DFT results

## hydrogenated amorphous silicon carbonitride (SiCN:H) with 21% H (modelled as Si46N32C26H28), one He atom, at one cell's bottleneck, in a ring of 8 Si, 4 C and 4 N atoms, centred 1.65 Å from the nearest atom of the undisturbed glass, closest contact He to H 1.86 Å
r2SCAN+rVV10 results
remark: the glass is a bond-switching model
jump length across the barrier: 6.2 angstrom
max. net displacement of a matrix atom in the diffusion jump: 0.1 angstrom
hopping barrier for that one jump from its shallower minimum, using coarser settings: 0.22 eV
ΔE‡ for that one hop from the deeper to the shallower site (coarser settings): 0.53 eV

## P-doped silica glass (PSG, atomic P/Si = 1/8, Si₃₂P₄O₇₄ supercell), one N2 molecule, at one cell's bottleneck, in a ring of 6 Si, 1 P and 7 O atoms, centred 1.99 Å from the nearest atom of the undisturbed glass, closest contact N to O 2.55 Å
r2SCAN+rVV10 results
remark: the glass is a bond-switching model
jump length across the barrier: 5.8 angstrom
max. net displacement of a matrix atom in the diffusion jump: 0.2 angstrom
hopping barrier for that one jump from its shallower minimum, using coarser settings: 1.13 eV
ΔE‡ for that one hop from the deeper to the shallower site (coarser settings): 1.43 eV

## Si₃N₄ with an amorphous structure, one Ar atom, at one cell's bottleneck, in a ring of 6 Si and 6 N atoms, centred 1.3 Å from the nearest atom of the undisturbed glass, closest contact Ar to Si 2.24 Å
r2SCAN+rVV10 results
remark: a learned potential made the glass; bonds of the glass change; a lower path may be missing
jump length across the barrier: 5.3 angstrom
max. net displacement of a matrix atom in the diffusion jump: 0.9 angstrom
hopping barrier for that one jump from its shallower minimum, using coarser settings: 3.51 eV
ΔE‡ for that one hop from the deeper to the shallower site (coarser settings): 3.77 eV

## H-free amorphous silicon oxycarbide with 9 at.% C (Si₄₂C₁₀O₆₄ model), one NH3 molecule, at one cell's bottleneck, in a ring of 9 Si and 9 O atoms, centred 2.39 Å from the nearest atom of the undisturbed glass, closest contact H to O 2.17 Å
r2SCAN+rVV10 results
remark: the glass is a bond-switching model; for the intact gas, which may also react with the glass
jump length across the barrier: 3.2 angstrom
max. net displacement of a matrix atom in the diffusion jump: 0.4 angstrom
hopping barrier for that one jump from its shallower minimum, using coarser settings: 0.08 eV
ΔE‡ for that one hop from the deeper to the shallower site (coarser settings): 0.40 eV

## amorphous SiO2 of ordinary density, built by bond switching, one CH4 molecule, at one cell's bottleneck, in a ring of 8 Si and 8 O atoms, centred 2.13 Å from the nearest atom of the undisturbed glass, closest contact H to O 2.18 Å
r2SCAN+rVV10 results
remark: the glass is a bond-switching model
jump length across the barrier: 6.3 angstrom
max. net displacement of a matrix atom in the diffusion jump: 0.1 angstrom
hopping barrier for that one jump from its shallower minimum, using coarser settings: 1.62 eV
ΔE‡ for that one hop from the deeper to the shallower site (coarser settings): 1.62 eV

## HfO₂ with an amorphous structure, one Ar atom, at one cell's bottleneck, in a ring of 5 Hf and 5 O atoms, centred 1.43 Å from the nearest atom of the undisturbed glass, closest contact Ar to O 2.46 Å
r2SCAN+rVV10 results
remark: a learned potential made the glass; bonds of the glass change
jump length across the barrier: 3.3 angstrom
max. net displacement of a matrix atom in the diffusion jump: 1.4 angstrom
hopping barrier for that one jump from its shallower minimum, using coarser settings: 0.24 eV
ΔE‡ for that one hop from the deeper to the shallower site (coarser settings): 2.57 eV

## Zr₂Al₂O₇ with an amorphous structure, one He atom, at one cell's bottleneck, in a ring of 2 Al, 2 Zr and 4 O atoms, centred 1.34 Å from the nearest atom of the undisturbed glass, closest contact He to Al 1.83 Å
r2SCAN+rVV10 results
remark: a learned potential made the glass; bonds of the glass change
jump length across the barrier: 4.2 angstrom
max. net displacement of a matrix atom in the diffusion jump: 0.1 angstrom
hopping barrier for that one jump from its shallower minimum, using coarser settings: 1.35 eV
ΔE‡ for that one hop from the deeper to the shallower site (coarser settings): 1.43 eV

## amorphous SiOCN (hydrogen content 11 at.%, cell composition Si₄₀O₄₀N₁₈C₁₀H₁₄), one CO molecule, at one cell's bottleneck, in a ring of 9 Si, 3 C, 3 N and 3 O atoms, centred 2.23 Å from the nearest atom of the undisturbed glass, closest contact O to H 2.38 Å
r2SCAN+rVV10 results
remark: the glass is a bond-switching model; for the intact gas, which may also react with the glass; the barrier is only a lower bound for its path
jump length across the barrier: 4.7 angstrom
max. net displacement of a matrix atom in the diffusion jump: 0.2 angstrom
hopping barrier for that one jump from its shallower minimum, using coarser settings: 0.05 eV
ΔE‡ for that one hop from the deeper to the shallower site (coarser settings): 0.96 eV